According to r2SCAN+rVV10, (Sc_Al, V_N) defect pair at the 180° domain wall parallel to (10-10) in hexagonal wurtzite AlN (zigzag inversion domain boundary IDB*, charge state +1, defect at fractional coordinates (0.333, 0.667, 0) and (-0.333, 0.333, 0) of the non-polar parent cell, one defect per 93 Å² of wall) (remark: not checked against measurements; uncorrected for its images' field, which can attract the wall) has an E<sub>b</sub> to the domain wall (positive if attractive) of 0.313 eV and an absolute energy difference between the two domains of 0.000 eV.
At the HSE06 on r2SCAN+rVV10 geometries level, N_O substitutional defect at the 180° DW on (100) in tetragonal PbTiO<sub>3</sub> (biaxially clamped to SrTiO<sub>3</sub> along a and b, defect charge state -1, located at (0.5, 0.5, 0) of the paraelectric parent cell, periodic wall area 65 Å² per defect) (remark: not checked against measurements; uncorrected for its images' field, which can attract the wall) shows an E<sub>b</sub> to the domain wall (positive if attractive) of 0.159 eV and an absolute energy difference between the two domains of 0.002 eV.
According to LDA on r2SCAN+rVV10 geometries, Si in place of Al at the 180° domain wall on (10-10) in wurtzite AlN (the zigzag inversion boundary IDB*, at +2% biaxial strain across the polar axis, charge +1, one defect per 93 Å² of wall) (remark: not checked against measurements; uncorrected for its images' field, which can attract the wall) has an E<sub>b</sub> to the domain wall (positive if attractive) of 0.076 eV and an absolute energy difference between the two domains of 0.000 eV.
According to LDA on r2SCAN+rVV10 geometries, an interstitial O at the 180° domain wall on (010) in polar orthorhombic (Pca21) Hf0.5Zr0.5O2 (tetragonal pattern unchanged across the wall, polar layers unshifted, cations ordered in alternating planes ⊥ c, charge q = -2, defect position (0, 0, 0.5) in nonpolar parent-cell coordinates, wall area 53 Å²/defect) (remark: not checked against measurements; the defect partly reverses its neighbours; the defect changes its form as the wall passes; a layer can be half reversed, so the wall's places are only nominal; the extra O can hold its layer partly reversed; the wall slides freely from some places; the wall is held partway through a step, so it depends on the defects' spacing; uncorrected for its images' field, which can attract the wall) has an E<sub>b</sub> to the domain wall (positive if attractive) of 0.042 eV.
According to HSE06 on r2SCAN+rVV10 geometries, substitutional Ga on the Al site at the 180° domain wall lying in the (21-30) plane of wurtzite AlN (kinked IDB*, kink spacing 2½ cells, migrating by kink motion, charge state 0, one defect per 123 Å² of wall) (remark: not checked against measurements) has an E<sub>b</sub> to the domain wall (positive if attractive) of 0.002 eV and an absolute energy difference between the two domains of 0.000 eV.
According to r2SCAN+rVV10, the Ti-site Al dopant at a head-to-tail 90° domain wall on the (101) plane of tetragonal PbTiO<sub>3</sub> (DW area 89 Å² per defect, defect charge state -1, frac. coords. (0.5, 0.5, 0.5) in the nonpolar parent cell) (remark: not checked against measurements; the periodic cell distorts the wall's potential step; uncorrected for its images' field, which can attract the wall) has an E<sub>b</sub> to the domain wall (positive if attractive) of 0.102 eV and an absolute energy difference between the two domains of 0.000 eV.
According to r2SCAN+rVV10, 180° domain wall on (100) in ferroelectric orthorhombic Pca2_1 ZrO<sub>2</sub> with Gd substituted for Zr at the wall (with the tetragonal pattern reversed and the polar layers in register, charge -1, defect at (0, 0, 0) of the non-polar parent's cell, one defect per 51 Å² of wall) (remark: not checked against measurements; uncorrected for its images' field, which can attract the wall) has an E<sub>b</sub> to the domain wall (positive if attractive) of 0.166 eV and an absolute energy difference between the two domains of 0.001 eV.
According to HSE06 on r2SCAN+rVV10 geometries, 180° domain wall on (010) in ferroelectric orthorhombic Pca2_1 Hf<sub>0.5</sub>Zr<sub>0.5</sub>O<sub>2</sub> with W substituted for Hf at the wall (tetragonal pattern unchanged across the wall, polar layers unshifted, cations ordered in alternating planes ⊥ c, charge q = +2, defect position (0, 0, 0) in nonpolar parent-cell coordinates, wall area 53 Å²/defect) (remark: not checked against measurements; the wall slides freely from some places; uncorrected for its images' field, which can attract the wall) has an E<sub>b</sub> to the domain wall (positive if attractive) of 0.680 eV.
According to HSE06 on r2SCAN+rVV10 geometries, Mg in place of Al paired with O in place of N at the 180° domain wall on (21-30) in wurtzite AlN (an IDB* with a kink every 2½ cells, whose step moves those kinks, charge 0, defect at (0.333, 0.667, 0) and (0.333, 0.667, -0.5) of the non-polar parent's cell, one defect per 82 Å² of wall) (remark: not checked against measurements) has an E<sub>b</sub> to the domain wall (positive if attractive) of 0.087 eV and an absolute energy difference between the two domains of 0.514 eV.
According to r2SCAN+rVV10, Na in place of Pb at the head-to-tail 90° domain wall on (101) in tetragonal PbTiO3 (charge -1, defect at (0, 0, 0) of the non-polar parent's cell, one defect per 89 Å² of wall) (remark: not checked against measurements; the periodic cell distorts the wall's potential step; uncorrected for its images' field, which can attract the wall) has an E<sub>b</sub> to the domain wall (positive if attractive) of 0.036 eV and an absolute energy difference between the two domains of 0.000 eV.
According to PBEsol on r2SCAN+rVV10 geometries, substitutional Zn on the Al site at the 180° domain wall lying in the (11-20) plane of wurtzite AlN (armchair IDB, q = -1, 107 Å² of boundary per defect) (remark: not checked against measurements; uncorrected for its images' field, which can attract the wall) has an E<sub>b</sub> to the domain wall (positive if attractive) of 0.012 eV and an absolute energy difference between the two domains of 0.000 eV.
According to PBEsol on r2SCAN+rVV10 geometries, 180° domain wall on (110) in ferroelectric orthorhombic Pca2_1 Hf<sub>0.5</sub>Zr<sub>0.5</sub>O<sub>2</sub> with Si substituted for Hf at the wall (with the tetragonal pattern reversed and the polar layers in register, cations ordered in planes that alternate along c, charge 0, defect at (0, 0, 0) of the non-polar parent's cell, one defect per 74 Å² of wall) (remark: not checked against measurements; the wall is held partway through a step, so it depends on the defects' spacing) has an E<sub>b</sub> to the domain wall (positive if attractive) of 0.339 eV.
At the PBEsol on r2SCAN+rVV10 geometries level, Ag substituting for Li at a (11-20)-oriented 180° domain wall in R3c LiNbO<sub>3</sub> (on the Y wall with the defect in charge state 0 at (0.25, 0.25, 0.25) of the paraelectric parent's rhombohedral cell, one defect every 82 Å² of wall) (remark: not checked against measurements) shows an E<sub>b</sub> to the domain wall (positive if attractive) of 0.101 eV and an absolute energy difference between the two domains of 0.001 eV.
At the HSE06 on r2SCAN+rVV10 geometries level, Al in place of Hf paired with a vacancy of O at the head-to-tail 90° domain wall on (011) in polar orthorhombic (Pca21) Hf0.5Zr0.5O2 (a twin that exchanges b and c, by the operation (a,c,b), cations ordered in planes that alternate along a, charge +1, defect at (0, 0, 0) and (0.25, -0.25, -0.25) of the non-polar parent's cell, 3-fold O site, one defect per 75 Å² of wall) (remark: not checked against measurements; the periodic cell distorts the wall's potential step; the wall slides freely from some places; uncorrected for its images' field, which can attract the wall) shows an E<sub>b</sub> to the domain wall (positive if attractive) of 0.805 eV.
At the r2SCAN+rVV10 level, Zn in place of Ga at the 180° domain wall on (10-10) in wurtzite GaN (the zigzag inversion boundary IDB*, charge -1, one defect per 99 Å² of wall) (remark: not checked against measurements; uncorrected for its images' field, which can attract the wall) shows an E<sub>b</sub> to the domain wall (positive if attractive) of 0.063 eV and an absolute energy difference between the two domains of 0.000 eV.
At the r2SCAN+rVV10 level, 180° domain wall on (100) in ferroelectric orthorhombic Pca2_1 ZrO<sub>2</sub> with Si substituted for Zr at the wall (with the tetragonal pattern reversed and the polar layers in register, charge 0, defect at (0, 0, 0) of the non-polar parent's cell, one defect per 51 Å² of wall) (remark: not checked against measurements; the defect partly reverses its neighbours; the two domains differ here, though by symmetry they shouldn't; the wall slides freely from some places) shows an E<sub>b</sub> to the domain wall (positive if attractive) of -0.113 eV.
At the r2SCAN+rVV10 level, substitutional Mg on the Al site at the 180° domain wall lying in the (10-10) plane of wurtzite AlN (zigzag IDB*, ε<sub>xx</sub> = ε<sub>yy</sub> = +2% with z along the polar axis, charge q = -1, 1 defect per 93 Å² of domain wall) (remark: not checked against measurements; uncorrected for its images' field, which can attract the wall) shows an E<sub>b</sub> to the domain wall (positive if attractive) of 0.113 eV and an absolute energy difference between the two domains of 0.000 eV.
At the HSE06 on r2SCAN+rVV10 geometries level, Nb in place of Ti at the 180° domain wall on (100) in tetragonal PbTiO3 (with a and b clamped to SrTiO3, charge +1, defect at (0.5, 0.5, 0.5) of the non-polar parent's cell, one defect per 65 Å² of wall) (remark: not checked against measurements; uncorrected for its images' field, which can attract the wall) shows an E<sub>b</sub> to the domain wall (positive if attractive) of 0.033 eV and an absolute energy difference between the two domains of 0.001 eV.
At the LDA on r2SCAN+rVV10 geometries level, La in place of Hf at the 180° domain wall on (110) in polar orthorhombic (Pca21) Hf0.5Zr0.5O2 (with the tetragonal pattern reversed and the polar layers in register, cations ordered in planes that alternate along c, charge -1, defect at (0.5, 0.5, 0) of the non-polar parent's cell, one defect per 74 Å² of wall) (remark: not checked against measurements; uncorrected for its images' field, which can attract the wall) shows an E<sub>b</sub> to the domain wall (positive if attractive) of 0.360 eV and an absolute energy difference between the two domains of 0.000 eV.
At the LDA on r2SCAN+rVV10 geometries level, an O-site vacancy defect within a 180° ferroelectric domain wall lying in the (100) plane of tetragonal PbTiO<sub>3</sub> (biaxially clamped to SrTiO<sub>3</sub> along a and b, defect charge state +2, located at (0.5, 0.5, 0) of the paraelectric parent cell, periodic wall area 65 Å² per defect) (remark: not checked against measurements; the defect partly reverses its neighbours; uncorrected for its images' field, which can attract the wall) shows an E<sub>b</sub> to the domain wall (positive if attractive) of 0.252 eV and an absolute energy difference between the two domains of 0.001 eV.
According to LDA on r2SCAN+rVV10 geometries, Hf in place of Zr at the 180° domain wall on (010) in polar orthorhombic (Pca21) ZrO2 (with the tetragonal pattern kept and the polar layers in register, charge 0, defect at (0, 0, 0) of the non-polar parent's cell, one defect per 54 Å² of wall) (remark: not checked against measurements) has an E<sub>b</sub> to the domain wall (positive if attractive) of 0.004 eV and an absolute energy difference between the two domains of 0.001 eV.
At the r2SCAN on r2SCAN+rVV10 geometries level, the Ti-site Fe dopant–oxygen vacancy complex at the 180° (100) domain wall in tetragonal PbTiO<sub>3</sub> (with a and b clamped to SrTiO3, charge +1, defect at (0.5, 0.5, 0.5) and (0, 0.5, 0.5) of the non-polar parent's cell, one defect per 65 Å² of wall) (remark: not checked against measurements; uncorrected for its images' field, which can attract the wall) shows an E<sub>b</sub> to the domain wall (positive if attractive) of 0.345 eV and an absolute energy difference between the two domains of 0.001 eV.
According to r2SCAN+rVV10, Ca in place of Li at the 180° domain wall on (11-20) in R3c LiNbO3 (the Y wall, charge +1, defect at (0.25, 0.25, 0.25) of the non-polar parent's rhombohedral cell, one defect per 82 Å² of wall) (remark: not checked against measurements; uncorrected for its images' field, which can attract the wall) has an E<sub>b</sub> to the domain wall (positive if attractive) of 0.037 eV and an absolute energy difference between the two domains of 0.000 eV.
According to LDA on r2SCAN+rVV10 geometries, 180° domain wall on (100) in ferroelectric orthorhombic Pca2_1 Hf<sub>0.5</sub>Zr<sub>0.5</sub>O<sub>2</sub> with Ce substituted for Hf at the wall (with the tetragonal pattern reversed and the polar layers in register, cations ordered in planes that alternate along c, charge 0, defect at (0, 0, 0) of the non-polar parent's cell, one defect per 51 Å² of wall) (remark: not checked against measurements; the wall slides freely from some places) has an E<sub>b</sub> to the domain wall (positive if attractive) of 0.229 eV.
At the PBEsol on r2SCAN+rVV10 geometries level, N in place of O at the 180° domain wall on (100) in polar orthorhombic (Pca21) HfO2 (with the tetragonal pattern kept and the polar layers in register, charge -1, defect at (0.25, 0.25, 0.25) of the non-polar parent's cell, 4-fold O site, one defect per 51 Å² of wall) (remark: not checked against measurements; the fixed cell favours places midway through a step; uncorrected for its images' field, which can attract the wall) shows an E<sub>b</sub> to the domain wall (positive if attractive) of 0.089 eV.
According to r2SCAN on r2SCAN+rVV10 geometries, Gd_Hf–V_O complex at the 180° (010) domain wall in orthorhombic Pca2_1 Hf<sub>0.5</sub>Zr<sub>0.5</sub>O<sub>2</sub> (with the tetragonal pattern reversed and the polar layers in register, which is locally Pbca, cations ordered in planes that alternate along c, charge +1, defect at (0, 0, 0) and (0.25, -0.25, 0.25) of the non-polar parent's cell, 3-fold O site, one defect per 53 Å² of wall) (remark: not checked against measurements; uncorrected for its images' field, which can attract the wall) has an E<sub>b</sub> to the domain wall (positive if attractive) of 0.049 eV and an absolute energy difference between the two domains of 0.000 eV.
At the HSE06 on r2SCAN+rVV10 geometries level, 180° domain wall on (110) in ferroelectric orthorhombic Pca2_1 HfO<sub>2</sub> with Si substituted for Hf at the wall (with the tetragonal pattern reversed and the polar layers in register, charge 0, defect at (0, 0, 0) of the non-polar parent's cell, one defect per 73 Å² of wall) (remark: not checked against measurements; the wall is held partway through a step, so it depends on the defects' spacing) shows an E<sub>b</sub> to the domain wall (positive if attractive) of 0.467 eV.
According to HSE06 on r2SCAN+rVV10 geometries, substitutional B on the Al site at the 180° domain wall lying in the (10-10) plane of wurtzite AlN (inversion boundary IDB* with zigzag structure, defect with q = 0, periodic wall area 185 Å² per defect) (remark: not checked against measurements) has an E<sub>b</sub> to the domain wall (positive if attractive) of 0.169 eV and an absolute energy difference between the two domains of 0.000 eV.
At the r2SCAN+rVV10 level, La_Ba substitutional defect at the 180° DW on (100) in tetragonal BaTiO<sub>3</sub> (biaxially clamped to SrTiO<sub>3</sub> along a and b, defect charge state +1, located at (0, 0, 0) of the paraelectric parent cell, periodic wall area 65 Å² per defect) (remark: not checked against measurements; the defect partly reverses its neighbours; uncorrected for its images' field, which can attract the wall) shows an E<sub>b</sub> to the domain wall (positive if attractive) of 0.001 eV and an absolute energy difference between the two domains of 0.000 eV.
At the LDA on r2SCAN+rVV10 geometries level, a proton bound to N at the 180° domain wall on (10-10) in wurtzite AlN (the zigzag inversion boundary IDB*, charge +1, one defect per 93 Å² of wall) (remark: not checked against measurements; the defect partly reverses its neighbours; uncorrected for its images' field, which can attract the wall) shows an E<sub>b</sub> to the domain wall (positive if attractive) of 0.573 eV and an absolute energy difference between the two domains of 0.000 eV.
According to LDA on r2SCAN+rVV10 geometries, scandium replacing gallium paired with oxygen replacing nitrogen at the 180-degree domain wall on (21-30) in wurtzite GaN (IDB* with kinks 2.5 u.c. apart, migration step = shift of the existing kinks, q = +1, r<sub>1</sub> = (0.333, 0.667, 0), r<sub>2</sub> = (-0.333, 0.333, 0) (fractional, nonpolar parent cell), A<sub>wall</sub> = 87 Å² per defect) (remark: not checked against measurements; uncorrected for its images' field, which can attract the wall) has an E<sub>b</sub> to the domain wall (positive if attractive) of 0.301 eV and an absolute energy difference between the two domains of 0.000 eV.
According to r2SCAN on r2SCAN+rVV10 geometries, Al_Hf–V_O complex at the 180° (010) domain wall in orthorhombic Pca2_1 HfO<sub>2</sub> (Pbca-type wall reversing the tetragonal pattern but keeping polar-layer registry, q = +1 complex involving a 3-coordinate O site, at (0, 0, 0) and (-0.25, -0.25, -0.25) in the paraelectric parent cell, one per 53 Å² of wall) (remark: not checked against measurements; the defect partly reverses its neighbours; the defect changes its form as the wall passes; a layer can be half reversed, so the wall's places are only nominal; uncorrected for its images' field, which can attract the wall) has an E<sub>b</sub> to the domain wall (positive if attractive) of -0.069 eV.